Calculated properties

dissociation of adsorbed CH3CH2OH into adsorbed CH2CH2OH and H on Rh(111) with 1.9 preadsorbed Cp ligands per nm², 1.57 nm² cell / harmonic transition-state theory on RPBE//rev-vdW-DF2 (remark: any barrier to entering the layer is left out) / log₁₀ of the reaction probability per gas-surface collision at 300 °C, without blocking by the layer -14.7
beta-Si3N4 (0001) (clean surface), C atom (bonded to 3 H and C; 3.5 Å above the adsorbate-free surface's top heavy atom; one of 3 alike) of intact adsorbed Si(OEt)4, coverage 0.67 per nm² / HSE06 ΔSCF on r2SCAN+rVV10 geometries (remark: its lab check passed, but had no case like this; the surface is metastable, as it has a lower form; partly dissociated, with a bond stretched by over 18%) / C 1s binding energy (referenced to the vacuum level of the adsorbate-free surface, calibrated to one measured line) 290.81 eV
heavily tin-doped GaP (F-43m, 1.5×10²¹ dopant atoms/cm³ on 6.25% of the gallium sites), periodic array of neutral dopants, at the undoped r2SCAN lattice, no spin-orbit coupling / r²SCAN (remark: the same calculation in HSE06 missed its lab check; the sampled k-points may miss some valleys) / optical effective mass of the undoped host with the same number of electrons added in a jellium background 0.401 mₑ / unscreened ħω_p (undoped host, same electron count, jellium background) 2.30 eV
hydroxyl-covered monoclinic ZrO2(-111) with a bridging OH density of 4.5 × 10¹⁴ cm⁻², surface O atom (bonded to Zr, and to Ti of the adsorbate; accepting an H bond from O; 0.4 Å above the adsorbate-free surface's top heavy atom) beside the adsorbed product of the step O-H* + Ti(NMe2)4 → O-Ti(NMe2)3* + HNMe2, coverage 0.75 per nm² / HSE06 ΔSCF on r2SCAN+rVV10 geometries (remark: its lab check passed, but had no case like this; the product may have lower forms) / O 1s binding energy (referenced to the vacuum level of the adsorbate-free surface, calibrated to one measured line) 534.52 eV / O 1s binding energy shift relative to the substrate peak -0.12 eV
reaction Zr(CH3)2Cp2* + H* → Zr(CH3)Cp2* + CH4* on Al-terminated D023-ZrAl3(110) / optB88-vdW//rev-vdW-DF2 (remark: this method puts whole depositions too far uphill) / ΔEr (each adsorbed species calculated separately) -0.88 eV
non-crystalline Ga2O3, Ga atom (bonded to 5 O at 1.85 to 2.10 Å) (the lower in coupling of 2 such), defect-free, quenched sample 7 / LAK on r2SCAN geometries (remark: such values missed their lab check; a learned potential made the glass) / ⁷¹Ga quadrupolar coupling constant C_Q -16.1 MHz
3C-SiC [F-43m, no. 216], phosphorus-vacancy pair (PSi–VSi), 3C polytype, charge -1, spin 1, about Cs symmetry, nucleus: Si with 4 C at 1.83 to 1.91 Å, 1.83 Å from the atom with the most spin, mean of 2 alike / PBEsol on HSE06 geometries / N↑ − N↓ in the atom's Voronoi cell 0.013 electrons
diffusion of the interstitial N along the coincidence interface of Si-terminated NiSi2(111) with N-terminated TiN(111), matched at 7:12 surface cells, rotated by 10.9°, TiN strained by -2.8% and -2.8% / GGA-PBEsol (remark: the same calculation in r2SCAN missed its lab check; an idealized interface) / segregation energy referenced to the identical defect in bulk NiSi2 (negative values favor segregation) -1.92 eV
BiSbTe3 [P2/m, no. 10], indium at the antimony position (InSb), an ordered alloy / HSE (remark: a further charge may be stable; a charge may not be stable; a lower state may be missing; this method missed its lab check) / lowest stable charge state -2 e
polar orthorhombic HfO2 [Pca2_1, no. 29], zirconium-oxygen pair (Zr_Hf–O_i), charge +1, spin 1/2, about C1 symmetry, nucleus: Zr with 8 O at 2.05 to 2.30 Å, part of the defect, 2.2 Å from the atom with the most spin / DD-PBE0 on HSE06 geometries (remark: this charge is never the stable one; the electron may be partly the host's own; the isotropic part lacks core polarization) / Zr-91 spin-dipolar hyperfine constant A_dip (A∥ = A_iso + 2A_dip) 0.36 MHz
F-covered Ru(10-10) at a coverage of 26.2 F atoms/nm², starting from the clean surface, 0.92 nm² cell / rev-vdW-DF2//r2SCAN+rVV10 (remark: a rebuilt layer, which a real surface needn't reach; its electronic state is in doubt; r2SCAN+rVV10 missed its lab check on level shifts; r2SCAN+rVV10's magnetism here may be an artefact) / work function 7.21 eV / shift in work function (ΔΦ) caused by the surface modification 2.20 eV
(110) surface of molybdenum with a 2×1 superstructure of oxygen in threefold hollows at half-monolayer coverage, surface Mo atom (bonded to O and 10 Mo, and to N of the adsorbate; 1.0 Å below the adsorbate-free surface's top heavy atom) beside intact adsorbed Ti(NMe2)4, coverage 0.89 per nm² / RPBE ΔSCF on r2SCAN+rVV10 geometries (remark: its lab check passed, but had no case like this; at best metastable, as a reacted form is lower) / binding energy of the Mo 3d5/2 photoemission line (zero at the Fermi level, calibrated using one measured line) 228.15 eV / Mo 3d5/2 binding energy shift relative to the substrate peak 0.26 eV
zircon-type HfSiO4, silicon antisite on the hafnium site (SiHf), net spin 1 μB at charge -1 and 0 μB at charge -2 / DD-r2SCAN (remark: such barriers missed their lab check, and real ones can be far lower) / classical barrier for electron capture at charge state -1 (configuration-coordinate diagram) 0.07 eV / non-radiative electron-capture barrier by Marcus theory, starting from charge state -1 0.04 eV
restructured amorphous Ta2O5 surface bearing OH groups following uptake of 0.8 HCl per nm², 1.27 nm² cell / r2SCAN+rVV10 (remark: one patch of a glass that a learned potential made; the starting surface has a lower form) / mean Bader charge per added hydrogen atom bonded to 1 O 0.63 e / mean H-O bond length for added H bonded to 1 O 0.966 angstrom
SiCl4/CoSi(100) adsorption system (Co/Si-terminated, 3.4 PF3/nm² preadsorbed), 1.17 nm² cell / r2SCAN+rVV10//rev-vdW-DF2 (remark: the same calculation in rev-vdW-DF2 missed its lab check on clean surfaces; the slab's lower magnetic state isn't used) / binding energy to the surface (negative if bound) -0.82 eV / change in E_ads with respect to the pristine surface (positive = less strongly bound) -0.08 eV
hexagonal GaN, aluminum-beryllium pair (AlGa–BeGa), net spin 1 μB at charge 0 and 0 μB at charge -1 / HSE / mass-weighted structural difference ΔQ = (Σ mi ΔR_i²)^½ between charge states 0 and -1 2.71 amu^½ Å / largest shift in atomic position between the relaxed 0 and -1 charge states 0.46 angstrom
gaseous InMe2(NH3), name: amminedimethylindium / binary-encounter-Bethe (BEB) theory on G0W0 levels//ωB97X-D3(BJ) (remark: not checked against measurements) / electron energy at the ionization cross section maximum 70 eV
amorphous multicomponent oxide with In, Ga and Zn cations in a mole ratio of 5:1:3, O atom (bonded to 2 In and 2 Zn; 3.49 Å from the defect) at an O vacancy holding one H (charge -1; as H on metal; the missing O was bonded to 2 In, 1 Ga and 1 Zn; nearest metals Ga at 1.8 Å, In at 2.1 Å, In at 2.2 Å, Zn at 2.2 Å and In at 3.5 Å) / LAK on r2SCAN geometries (remark: such values missed their lab check; a learned potential made the glass; it may ionize in a larger cell; metals trap two of the electrons, and in HSE06 such forms are almost never as stable as charge +1) / C_Q (e²qQ/h) of ¹⁷O -2.89 MHz
amorphous multicomponent oxide with In, Ga and Zn cations in a mole ratio of 1:1:4, O atom (bonded to 1 In, 1 Ga and 2 Zn; 2.98 Å from the defect) at an O vacancy holding one H (charge +1; as H on metal; the missing O was bonded to 2 Ga and 2 Zn; nearest metals Ga at 1.8 Å, Ga at 1.9 Å, Zn at 2.5 Å, Zn at 2.7 Å and Zn at 3.3 Å) / HSE06 on r2SCAN geometries (remark: such values missed their lab check; a learned potential made the glass; includes a lasting rearrangement of the glass) / C_Q (e²qQ/h) of ¹⁷O 3.43 MHz
amorphous In-Zn-O with In:Zn = 5:1, O atom (of a hydroxyl; neighbours In at 2.26 Å (which has 6 O), In at 2.32 Å (5 O), In at 2.41 Å (6 O); H at 0.990 Å; 0.99 Å from the defect) at interstitial H (charge +1; as a hydroxyl; nearest metals In at 2.6 Å, In at 2.7 Å, In at 2.9 Å, In at 3.0 Å and In at 3.2 Å), 1 eV broadening, energy scale calibrated to ZnO's measured peak / r2SCAN with half a core hole (remark: such values missed their lab check; a learned potential made the glass) / onset energy of the oxygen K-edge NEXAFS spectrum at the 0.25 Mb level 532.75 eV / O K-edge absorption centroid position in the 528–548 eV window 539.58 eV / oxygen K-edge absorption peak energy (1st of 2 peaks) 534.8 eV / O K-edge photoabsorption peak location (no. 2 of 2) 539.6 eV
unsupported (100) nanosheet comprising 8 cationic layers of t-Hf0.5Zr0.5O2 (P42/nmc), indexed on a 3.6 × 3.6 × 5.2 Å cell, Hf and Zr in alternate planes, with 1 × (3 O replaced by 2 N) on each face per 37 Å² cell / HSE06 on r2SCAN+rVV10 geometries (remark: not checked against measurements; it may have no barrier to the lower form; only metastable) / γ_surf (mean of both faces, relative to the crystal and free NH3 and H2O at 0 K) 3.23 J m-2 / total energy referenced to the monoclinic (P21/c) bulk crystal and isolated NH3 and H2O at T = 0 K 1059.5 meV per cation / absolute difference in E_vac between the top and bottom surfaces 0.24 eV
SiCl4 on Si-terminated NiSi2(111) with a preadsorbed CO density of 7.8 × 10¹⁴ cm⁻², 1.15 nm² cell / rev-vdW-DF2 (remark: an adsorbed state may be short-lived; the layer has a lower arrangement that the search missed; the layer is metastable) / longest intra-adsorbate Cl-Si bond length 2.04 angstrom
zinc blende SiGe, gold at the silicon position (AuSi), an ordered alloy, in its lowest form at each charge / HSE (remark: the spin is unsure; not checked against measurements) / ΔE^f (q = +1, EF = Ev, hydrostatic, ΔV/V0 = -1.5%) 42 meV / ΔE^f (q = +1, EF = Ev, hydrostatic, ΔV/V0 = +1.5%) -42 meV / strain-induced change in formation energy of the defect in charge state +1 with the Fermi level at the valence band maximum, most favourable orientation, (001) biaxial strain of -2% -192 meV / strain-induced change in formation energy of the defect in charge state +1 with the Fermi level at the valence band maximum, most favourable orientation, (001) biaxial strain of +2% -69 meV / change in defect formation energy at -1% strain under uniaxial stress along [110] for charge state +1, most favorable orientation, Fermi level at the VBM 8 meV / change in defect formation energy at +1% strain under uniaxial stress along [110] for charge state +1, most favorable orientation, Fermi level at the VBM -33 meV
CoSi2 [Fm-3m, no. 225], interstitial hydrogen (H_i), another low site, H next to 2 Si and 2 Co, 1.33 Å from the nearest ideal Si site / r²SCAN (remark: not checked against measurements) / energy above the r2SCAN ground-state configuration (H coordinated by 1 Co, ZPE not included) 0.17 eV
rhombohedral LaAlO3 [R-3c, no. 167], Pd_i diffusion, path: the lowest for long-range travel, charge +2 / HSE (remark: not checked against measurements) / diffusion barrier 3.53 eV
ZrSiO4 [I41/amd], P on Si's site next to interstitial H, charge -1, spin 1/2, about C1 symmetry, nucleus: O with 1 Si at 1.61 Å and 2 Zr at 2.20 to 2.22 Å, 2.22 Å from the atom with the most spin / r2SCAN on HSE06 geometries (remark: this charge is never the stable one) / N↑ − N↓ in the atom's Voronoi cell 0.028 electrons
amorphous multicomponent oxide with In, Ga and Zn cations in a mole ratio of 1:4:1, O atom (bonded to 3 Ga at 1.86 to 1.94 Å), defect-free, quenched sample 6 / r2SCAN with semicore states (remark: such values missed their lab check; a learned potential made the glass) / C_Q (e²qQ/h) of ¹⁷O 6.05 MHz
HfB2 [P6/mmm], Ag on Hf's site / RPBE on r2SCAN geometries (remark: not checked against measurements; may not be converged with the cell's size) / defect formation energy of dissolved Ag, chemical potentials fixed by bulk Ag and bulk Hf 5.71 eV
product-side complex on the gas-phase ligand-exchange pathway from RuHCl(CO)3 + SiH4 to RuH2(CO)3 + SiH3Cl, singlet / ωB97X-D3(BJ) / r(Si–Cl) for the bond made in the reaction 2.10 angstrom / bond order (Mayer) of the Si–Cl bond formed on going from reactants to products 1.07
reaction TiF4* + Si* → TiF3* + SiF* on Si/Ti-terminated C54-TiSi2(131) (axes a < b < c) / harmonic transition-state theory on rev-vdW-DF2 (remark: this method missed its lab check on barriers) / base-10 logarithm of the per-site forward rate constant in s⁻¹ at 200 °C and unit coverages 2.8 / base-10 logarithm of the per-site forward rate constant in s⁻¹ at 300 °C and unit coverages 4.6 / base-10 logarithm of the per-site forward rate constant in s⁻¹ at 400 °C and unit coverages 5.8 / log10 of the site-normalized backward rate constant in s⁻¹ at unit coverages, 300 °C 4.7
rutile (TiO2), osmium at the titanium position (OsTi), net spin 3 μB at charge +1 and 2 μB at charge 0 / r2SCAN + one-dimensional multiphonon theory with HSE06 coupling (remark: depends on the cell's size; the host also self-traps holes; other routes probably dominate; such values missed their lab check badly, and real capture can be far faster) / σp(T = 300 K) for direct multiphonon capture of a hole at a defect of charge 0 6.4e-23 cm²
dissociation of adsorbed SiH3Cl into adsorbed SiH2Cl and H on the Br-covered, Si-terminated NbSi2(10-12) surface (6.5 Br nm⁻²), 1.53 nm² cell / rev-vdW-DF2 (remark: not checked against measurements; the surface itself rearranges) / ΔEr (each adsorbed species calculated separately) 0.01 eV